Computed values

Ru(0001) with one hcp-bound O atom per four top-layer Ru atoms (2×2 periodicity), intact adsorbed MeSH, coverage 0.99 per nm²; r²SCAN on r²SCAN+rVV10 geometries; work function after adsorption 4.41 eV
gas-phase ligand-exchange reaction SiH3N(CH3)2 + SiH2Cl2 → SiH3Cl + SiH2ClN(CH3)2; ωB97M-V//ωB97X-D3(BJ) (remark: not checked against measurements); enthalpic barrier at 298 K from infinitely separated reactants along the singlet reaction path 33.8 kJ/mol